| Crystal | Space group | Theory | Result |
|---|---|---|---|
| Eu2VO4(CO3) | P-1 | r²SCAN | field gradient Vzz (V) 3.14 ×10²¹ V/m²; field gradient's asymmetry (V) 0.56; quadrupole coupling size (V) 3.95 MHz; highest NQR line (V) 0.820 MHz; field gradient Vzz (C) 3.07 ×10²¹ V/m²; field gradient's asymmetry (C) 0.15 |
| Cs2AgInCl6 double perovskite | Fm-3m | r²SCAN+rVV10 | field gradient Vzz (Cs) 0.00 ×10²¹ V/m²; field gradient Vzz (Ag) 0.00 ×10²¹ V/m²; field gradient Vzz (In) 0.00 ×10²¹ V/m²; field gradient Vzz (Cl) 14.0 ×10²¹ V/m²; field gradient's asymmetry (Cl) 0.00; quadrupole coupling size (Cl) 27.8 MHz |